DFT results

IrO2 in P42/mnm, No. 136, rutile-type structure, in tension along [100], other stresses relaxed by DFT-r2SCAN (remark: run without spin, though a magnetic state lies lower at the highest stress) -> strain energy (at 15% tensile strain) 96.4 meV/atom, strain energy (at 17.5% tensile strain) 136.0 meV/atom, strain energy (at 20% tensile strain) 183.1 meV/atom, strain energy (at 22.5% tensile strain) 237.6 meV/atom, strain energy (at 25% tensile strain) 298.6 meV/atom, strain energy (at 27.5% tensile strain) 364.8 meV/atom
gaseous SbF5, name: antimony pentafluoride by ωB97M-V without VV10//ωB97X-D3(BJ) -> dipole moment 0.01 D
gas-phase reaction [InH2(NMe2)]2 → 2 InH2(NMe2) by ωB97M(2)//PBE0-D3(BJ) (remark: not checked against measurements) -> dissociation enthalpy at 298 K 205.5 kJ/mol
O vacancy near the interface of monoclinic HfO2 with its (001) face on amorphous SiO2, interface 1 + 1.5 Å into m-HfO2, 3 hafnium neighbours by HISS (remark: one site in one model; shallow levels aren't counted) -> stable charge with the Fermi level at the VBM of monoclinic HfO2 2 e, stable charge with the Fermi level at the CBM of monoclinic HfO2 -1 e